At the r²SCAN level, BaGe₂Pt (No. 63) shows a mean ε2 over 800–2500 nm (interband only, no Drude term) of 22.